Relaxed structures from a DFT study of the aqueous equilibrium [Au(C2H9N2)(OH)]⁺ ⇌ [Au(C2H8N2)(OH)] + H⁺; ligand, in any protonation state: ethylenediamine

They can include metastable forms and fragments. Learned potentials proposed many of the starting structures.

A dissolved species (1 Au, 2 C, 9 H, 2 N and 1 O atoms, singlet), relaxed in B3LYP-D4 in a continuum of water:
15
pbc="F F F"
Au 0.152 2.168 -0.511
N -0.029 -1.871 -0.94
C 0.606 -1.239 0.219
C -0.406 -0.43 1.016
N -1.042 0.621 0.177
H -0.616 -2.654 -0.643
H 0.676 -2.26 -1.567
H 1.4 -0.566 -0.145
H 1.084 -1.958 0.911
H 0.08 0.052 1.876
H -1.199 -1.095 1.399
H -1.827 1.031 0.692
H -1.456 0.157 -0.639
O 1.32 3.65 -1.231
H 1.257 4.394 -0.613

A dissolved species (1 Au, 2 C, 9 H, 2 N and 1 O atoms, singlet), relaxed in B3LYP-D4 in a continuum of water:
15
pbc="F F F"
Au 1.732 0.303 1.413
N -1.421 0.944 -1.064
C -1.332 -0.245 -0.212
C -0.124 -1.089 -0.59
N 1.138 -0.309 -0.475
H -2.112 1.598 -0.695
H -1.734 0.689 -2.003
H -1.23 0.086 0.834
H -2.227 -0.894 -0.261
H -0.222 -1.438 -1.632
H -0.054 -1.971 0.06
H 1.904 -0.847 -0.892
H 1.036 0.53 -1.058
O 2.34 0.837 3.263
H 2.308 1.805 3.311

A dissolved species (1 Au, 2 C, 9 H, 2 N and 1 O atoms, singlet), relaxed in B3LYP-D4 in a continuum of water:
15
pbc="F F F"
Au -0.143 2.379 1.135
N 0.259 -1.331 -1.904
C 0.101 -1.719 -0.5
C -0.426 -0.549 0.322
N 0.499 0.615 0.27
H 0.774 -2.045 -2.42
H -0.653 -1.246 -2.356
H 1.087 -2.021 -0.11
H -0.582 -2.577 -0.349
H -1.403 -0.222 -0.063
H -0.558 -0.84 1.373
H 1.39 0.346 0.701
H 0.724 0.784 -0.718
O -0.816 4.108 1.929
H -0.254 4.316 2.69

A dissolved species (1 Au, 2 C, 9 H, 2 N and 1 O atoms, singlet), relaxed in B3LYP-D4 in a continuum of water:
15
pbc="F F F"
Au 0.928 -1.16 -1.501
N -0.443 0.046 1.97
C 0.032 1.025 0.989
C -0.828 1.041 -0.266
N -0.869 -0.281 -0.953
H -0.006 0.219 2.876
H -0.161 -0.899 1.702
H -0.029 2.029 1.437
H 1.089 0.865 0.697
H -0.428 1.776 -0.979
H -1.861 1.327 -0.012
H -1.44 -0.188 -1.799
H -1.382 -0.947 -0.365
O 2.679 -1.979 -2.084
H 2.717 -2.874 -1.714

A dissolved species with 12 outer waters (1 Au, 2 C, 33 H, 2 N and 13 O atoms, singlet), relaxed in B3LYP-D4 in a continuum of water:
51
pbc="F F F"
Au 0.09 0.892 0.878
N 1.104 -2.794 -0.07
C 1.338 -2.258 1.278
C 0.037 -1.948 2.001
N -0.787 -0.927 1.306
H 0.646 -3.707 -0.007
H 2 -2.963 -0.531
H 1.932 -1.335 1.182
H 1.915 -2.955 1.912
H 0.263 -1.572 3.009
H -0.565 -2.866 2.109
H -1.643 -0.751 1.855
H -1.121 -1.314 0.418
O 0.971 2.64 0.356
H 0.765 3.354 0.994
O -2.228 0.355 -1.654
H -1.865 1.067 -1.103
H -1.474 -0.284 -1.757
O -2.798 -3.503 -0.301
H -3.279 -2.644 -0.217
H -3.439 -4.18 -0.039
O -0.249 -1.459 -2.053
H -0.76 -2.188 -2.473
H 0.235 -1.897 -1.285
O 0.441 2.965 -2.219
H -0.521 3.007 -2.325
H 0.593 2.904 -1.23
O 3.62 0.138 -1.251
H 3.618 0.899 -0.636
H 2.849 0.29 -1.848
O 0.851 4.853 2.13
H 0.705 4.591 3.051
H 1.832 4.93 2.04
O 3.554 2.322 0.635
H 3.679 1.79 1.435
H 2.551 2.415 0.54
O 1.468 0.499 -2.982
H 1.049 1.358 -2.737
H 0.823 -0.196 -2.716
O -3.975 -1.021 -0.135
H -3.374 -0.475 -0.713
H -4.86 -0.938 -0.519
O -1.827 -3.601 -2.861
H -2.542 -3.38 -3.477
H -2.254 -3.621 -1.968
O 3.574 4.929 1.617
H 4.158 4.994 2.388
H 3.693 4.008 1.28
O -3.468 -0.407 2.496
H -3.569 0.547 2.634
H -3.757 -0.561 1.565
